At the r²SCAN on r²SCAN+rVV10 geometries level, a T-phase (P42/nmc) HfO2 (112) film with 16 layers of metal ions and vacuum on both sides (indexed on a 3.6 × 3.6 × 5.2 Å cell, bare, held to its symmetry) (remark: not checked against measurements) shows a total energy of the corresponding bulk phase relative to the bulk m-phase (P21/c) of 147.5 meV per cation.

At the one-shot HSE06 on r²SCAN+rVV10 orbitals and geometries level, a free-standing Hf0.5Zr0.5O2 slab (parent phase: polar orthorhombic Pca21, orientation: (101), cation layers: 8) (polar axis c, Hf and Zr in alternate planes, with 1 × (O replaced by NH) on each face per 37 Å² cell) (remark: not checked against measurements) shows a total energy of the corresponding bulk phase relative to the bulk m-phase (P21/c) of 66.1 meV per cation.

At the one-shot HSE06 on r²SCAN+rVV10 orbitals and geometries level, a free-standing ZrO2 slab (parent phase: polar orthorhombic Pca21, orientation: (001), cation layers: 4) (polar axis c, with 2 H2O taken up on each face per 27 Å² cell, faces named by its polarization as cut) (remark: not checked against measurements) shows a total energy of the corresponding bulk phase relative to the bulk m-phase (P21/c) of 62.4 meV per cation.